DFT results

## In2SiTe5 (P21)
r2SCAN+rVV10 results
theoretical density: 5.41 g/cm³
energy relative to competing phases: 49 meV per atom
cohesive energy per atom: 3.10 eV per atom